Simulation summary

| crystal | system | functional | remark | result |
|---|---|---|---|---|
| the reaction Mo((CH3)3CN)2(N(CH3)2)2* → Mo(CH3C(CH2)(CH3)N)((CH3)3CN)(N(CH3)2)2* + H* on Mo(110) precovered with 3.4 N(CH3)2 per nm² | 1.75 nm² cell | RPBE//rev-vdW-DF2 | the layer rearranges into a higher form than its reference, and a lower one may exist | energy of the transition state relative to the gas-phase reactant 6.67 eV |
| TiN(111), with a full layer of NH in the places of the next N versus amorphous HfO2 with 6.7 OH per nm² | initial uptake of tetrakis(dimethylamido)hafnium after the inhibitor (dimethylamino)trimethylsilane (100 Pa; a layer with a one-molecule gap in each cell wherever it stays), gas-phase precursor at a pressure of 10 Pa | transition-state theory on rev-vdW-DF2//r2SCAN+rVV10 (no better than guessing on published processes) | this method missed its lab check on sticking probabilities; first steps on ideal surfaces, not a film's selectivity; one patch of a glass that a learned potential made; this approach missed its lab check on selectivity; uptake on HfO2 is rough | log10 of the uptake rate on NH-covered TiN over that on HfO2 (150 °C) -7.3; log10 of the uptake rate on NH-covered TiN over that on HfO2 (250 °C) -5.8 |
| freestanding GaN thin film with (110) surfaces and 10 cation layers derived from the Fm-3m rocksalt structure | before adsorption | r2SCAN on r2SCAN+rVV10 geometries | not checked against measurements; it may have no barrier to the lower form; only metastable | surface energy (mean of both faces) 2.0 J/m2; energy relative to the bulk wurtzite (P63mc) phase 1251.0 meV per cation; magnitude of the difference between its faces' vacuum levels 0.00 eV |
| tetragonal (P42/nmc) ZrO2 with Ce on 3.12% of the cation sites | stress-free, one quasi-random Zr31CeO64 cell | HSE | the same calculation in r2SCAN+rVV10 missed its lab check | mean static permittivity (at fixed strain) 52.1; lowest principal static permittivity (at fixed strain) 18.8; middle principal static permittivity (at fixed strain) 68.8; highest principal static permittivity (at fixed strain) 68.8 |
| gas-phase reaction IrCp(CO)2 → IrCp(CO) + CO | - | a collision-limit estimate on r2SCAN-D4//PBE0-D3(BJ) | not checked against measurements; a ground state's spin is unsure | log10 of an upper bound on the high-pressure rate constant in s⁻¹ (200 °C) -14.4; log10 of an upper bound on the high-pressure rate constant in s⁻¹ (300 °C) -8.7; log10 of an upper bound on the high-pressure rate constant in s⁻¹ (400 °C) -4.6 |
| the reaction SiClI* → SiI* + Cl* on Ni/Si-terminated NiSi(111) | - | optB88-vdW//rev-vdW-DF2 | the same calculation in rev-vdW-DF2 missed its lab check; the surface itself rearranges; a bond is so stretched that an adsorbate may be little more than its pieces; no saddle, as the path falls straight to the products; further bonds break past the saddle | energy of the proposed path's top above the adsorbed reactant 0.19 eV |
| HfCl4 adsorbed on bare α-Al2O3(1-102) | coverage 0.82 per nm², intact | r2SCAN+rVV10 | - | deformation energy of the surface 1.81 eV; deformation energy of the adsorbate 2.38 eV; interaction energy of the deformed adsorbate and surface -7.82 eV; nonlocal dispersion term of the adsorption energy -0.62 eV; zero-point energy change on adsorption 0.05 eV; highest harmonic wavenumber of the adsorbate 395 cm-1 |
| adsorption of HCl on bare hexagonal La2O3(0001) | coverage 0.83 per nm², reacted: split into Cl (on La) and H (on O), 1 Cl-H bond opened | rev-vdW-DF2//r2SCAN+rVV10 | not checked against measurements; other products may be lower | reactive adsorption energy from the gas (negative if exothermic) -1.69 eV |